Simulation summary

Compound, Case, Method, Remark, Result
m-O2Zr, "Al–H complex (Al_{Zr}–H_{i}), charge +1, spin 1/2, about C1 symmetry, nucleus: O with 1 Al at 1.96 Å and 3 Zr at 2.14 to 2.34 Å, 2.7 Å from the atom with the most spin", DFT-HSE06, "a lower, rearranged state exists", isotropic ¹⁷O hyperfine coupling a -3.80 MHz; axial ¹⁷O hyperfine coupling b (A∥ = a + 2b) -4.68 MHz; quadrupole coupling eQVzz/h of ¹⁷O 1.11 MHz; field-gradient asymmetry η 0.84; net spin on the atom (in its Voronoi cell) 0.024 electrons; net s spin on the atom (in its PAW sphere) 0.001 electrons
ferroelectric orthorhombic HfO2, "Y on the Hf site (YHf), charge +1, spin 1, about C1 symmetry, nucleus: O with 2 Hf at 2.11 to 2.14 Å, 1 O at 2.32 Å and 1 Y at 2.37 Å, 4.39 Å from the atom with the most spin", DD-PBE0 on HSE06 geometries, "a lower, rearranged state exists; the defect's images may have set the spin's place; the electron may be partly the host's own", isotropic ¹⁷O hyperfine coupling a -24.6 MHz; axial ¹⁷O hyperfine coupling b (A∥ = a + 2b) -44.2 MHz; quadrupole coupling eQVzz/h of ¹⁷O -9.34 MHz; net spin on the atom (in its Voronoi cell) 0.563 electrons